DFT results

Bi5SbSe3Te6 (space group Cm)
functional: rVV10
bulk modulus: 33 GPa